Simulation summary

Task: estimate the HSE06-D3//r²SCAN+rVV10 result for NH/hydroxylated α-Al2O3(0001), bridging OH density 15.3 nm⁻² (coverage 0.73 per nm², reacted: NH2 (with H from the surface, on O)) (remark: not checked against measurements; other products may be lower).
Answer: reactive adsorption energy from the gas (negative if exothermic) -2.10 eV